Calculated properties

| compound | space group | case | measured | method | remark | result |
|---|---|---|---|---|---|---|
| CaRhSiN | P4/nmm | - | - | PET-OMat-S (machine-learned potential) | - | volume per atom 16.0 Å3/atom |
| YCoFeSiGe | Pmn2_1, orthorhombic | 2:2 superlattice | - | PBEsol | - | volume per atom 14.9 Å3/atom |
| Ga2BiSb | P-4m2 | 4 + 4 superlattice | - | r²SCAN | - | theoretical energy gap 0.00 eV |
| Hf2GaB | R3m, rhombohedral | - | - | PET-OMat-S (machine-learned potential) | - | bulk elastic modulus 109 GPa |
| MgSnO3 | Cmcm, orthorhombic | - | - | SCAN | - | photon energy at which the absorption coefficient reaches 10 μm⁻¹ 4.367 eV; reflectance at 589 nm 10.89 %; refractive index at a wavelength of 589 nm 1.985; extinction coefficient at 589 nm 0.000; refractive index at a wavelength of 193 nm 2.124; extinction coefficient at 193 nm 0.462 |
| TaNbB3 | Amm2, orthorhombic | 1:1 superlattice | - | r²SCAN | - | ΔE_f -0.80 eV atom⁻¹ |
| YNi2SiGe | P4/nmm, tetragonal | 1:1 superlattice | - | r²SCAN | - | ρ_calc 6.721 g/cm^3; average distance from each atom to its closest neighbor 2.473 angstrom; lattice constant a 3.967 angstrom; c 9.639 angstrom; avg. distance from Ge to its 4 NNs 2.367 angstrom; avg. distance from Si to its 4 NNs 2.294 angstrom |
| HfZrFeNi | Amm2, orthorhombic | - | - | rMS-RPBEl | - | electronic density of states near the Fermi level (within about 0.4 eV) 0.826 states/eV per atom |
| TaPdPtNi | P4/mmm, tetragonal | 2:2 superlattice | - | r²SCAN | - | ΔE_f -0.54 eV atom⁻¹ |
| TaWAs2 | Pmc21 | 1 + 1 superlattice | - | rSCAN | - | theoretical energy gap 0.00 eV |
| HfNbSi2C4 | Pm, monoclinic | 2:2 superlattice | - | WC | doubtful: it includes the strain energy of another functional's geometry | ΔE_f -0.05 eV atom⁻¹ |
| TiRhCu2Ni2 | Imm2, orthorhombic | 1:1 superlattice | - | r²SCAN | - | avg. distance from Ni to its 6 NNs 2.348 angstrom |
| Ba2Sr2Pt2AuZn | P3m1, trigonal | 4:4 superlattice | - | r²SCAN | - | theoretical energy gap 0.00 eV |
| Ti2SeS | P-6m2, hexagonal | 3:3 superlattice | - | HSE06 | - | theoretical energy gap 0.00 eV |
| Al6BiSbTe4 | P4/nmm, tetragonal | 2:2 superlattice | - | r²SCAN | - | ΔE_f -0.12 eV atom⁻¹ |
| galena (PbS) | - | - | shear modulus = 31.9 GPa (galena, 298 K, isotropic average), Young's modulus = 70.2 GPa (300 K, ultrasonic pulse-echo), C11 = 127 GPa (rock salt, 300 K), C12 = 29.8 GPa (galena, single crystal, 298 K), C44 = 25 GPa (single crystal), Poisson's ratio = 0.27 (cubic, polycrystal, 293 K) | PBEsol | - | polycrystalline shear modulus in the Voigt-Reuss-Hill approximation 33.10 GPa; modulus of elasticity (Hill average) 83.91 GPa; C11 148.7 GPa; C12 15.97 GPa; C44 19.94 GPa; Poisson's ratio (Voigt–Reuss–Hill average) 0.268 |
| NbVMo2B4 | Amm2, orthorhombic | - | - | r²SCAN | - | theoretical energy gap 0.00 eV |
| USTe | P4/nmm, tetragonal | - | - | PBEsol | - | ΔE_f -0.99 eV atom⁻¹ |
| MoWCoNi | P4/mmm, tetragonal | 2:2 superlattice | - | SevenNet-l3i5 (machine-learned potential) | - | polycrystalline shear modulus in the Voigt-Reuss-Hill approximation 60.91 GPa; modulus of elasticity (Hill average) 169.7 GPa; Poisson's ratio (Voigt–Reuss–Hill average) 0.393 |
| Sc2Zr3Ti3P4 | Pmm2, orthorhombic | 1:1 superlattice | - | r²SCAN | - | avg. distance from Zr to its 5 NNs 2.695 angstrom |
| Mn6O | P-31m, trigonal | - | - | GAM | doubtful: it includes the strain energy of another functional's geometry | ΔE_f 0.50 eV atom⁻¹ |
| Fe2CoPdNi4 | P4/mmm | 1 + 1 superlattice | - | HSE06 | - | theoretical energy gap 0.00 eV |
| ZrTaNbMoS8 | Pm, monoclinic | 2:2 superlattice | - | HSE06+D3(BJ) | - | net spin moment 0.11 μB/atom |
| Mn2Rh2Co2AlGa | P-4m2, tetragonal | 1:1 superlattice | - | SOGGA | - | ΔE_f -0.41 eV atom⁻¹ |